Simulation summary

DFT (PBEsol) predicts that Li substituting for Na (Li(Na)) in KNaRu2O6 (space group C2/c, #15) (16.7% Li doping) (remark: not the ground state) has a calculated energy gap between occupied and unoccupied states of 0.176 eV.

DFT-LDA predicts that As substituting for Te (As(Te)) in Ag2In2Se3Te (space group C2, #5) (1 out of 4) has a calculated energy gap between occupied and unoccupied states of 0.000 eV.

vdW-DF2 predicts that a neutral W vacancy (site 1 of 3) in W2Se3Te (space group P-6m2) (36-atom cell) has a calculated energy gap between occupied and unoccupied states of 0.000 eV.

HSE06 hybrid DFT gives Si substituting for Al (next to 4 As) in In2AlPAs2 (space group P1) (1 in 4) a calculated energy gap between occupied and unoccupied states of 0.000 eV.